First-principles data

La2Sc2Si2C [#139]; r2SCAN meta-GGA; interband ε2 at 3 eV 10; interband ε2 at 5 eV 6.8
Ca6FeN5 [#193]; r2SCAN meta-GGA; ⟨V_Bader⟩(Ca) 13.7 Å^3; ⟨V_Bader⟩(Fe) 18.1 Å^3; ⟨V_Bader⟩(N) 20.7 Å^3
Cs2Ac2HfSe6 [C2/m]; r2SCAN+rVV10; ⟨V_Bader⟩(Cs) 39.7 Å^3; ⟨V_Bader⟩(Ac) 26.1 Å^3; ⟨V_Bader⟩(Hf) 13.7 Å^3; ⟨V_Bader⟩(Se) 40.2 Å^3
Sc2ZrSe4 [#12]; r2SCAN meta-GGA (remark: metallic, and in good metals electrons carry most of the heat); bulk modulus divided by modulus of rigidity 1.77; longitudinal sound velocity vL 4.83 km/s; sound velocity vT (shear mode) 2.74 km/s; mean sound speed 3.05 km/s; Debye temp. 318 K; κ_min 0.70 W m-1 K-1
ZrMoAl [Amm2]; r2SCAN meta-GGA; ε′(633 nm) -3.8; Im(ε) at 633 nm 26
MnFeAl12 [Amm2]; r2SCAN meta-GGA; Vzz(Mn) 1.26 ×10²¹ V/m²; (Vxx − Vyy)/Vzz at the Mn site 0.44; absolute value of the nuclear quadrupole coupling constant of manganese 10.0 MHz; highest pure quadrupole resonance frequency of manganese 2.91 MHz; Vzz(Fe) 1.54 ×10²¹ V/m²; (Vxx − Vyy)/Vzz at the Fe site 0.74
ZnCrSnS4 [#74]; r2SCAN meta-GGA; magnetization M 0.39 μ_B/atom
C16H14N4O5 [#2]; r2SCAN+rVV10; effective mass of holes in the a direction 1.6 m_e; hole mass 9° off the (010) normal 8.7 m_e
Ti3TaN [#221]; r2SCAN meta-GGA; volume 14.4 Å³/atom
BeSiP2 [#122]; r2SCAN + spin-orbit coupling; valence-band spin-orbit splitting ΔSO 0.058 eV; valence-band spin splitting 0.00 meV; spin-splitting energy ΔE (CB) 1 meV
Ca2CeBr6 [C2/m]; r2SCAN+rVV10; ΔHf -2.15 eV per atom
PdPtCuSb [#216]; r2SCAN meta-GGA; L* (CIELAB colour) 75; CIE a* -5; b* value 0.00; C* 5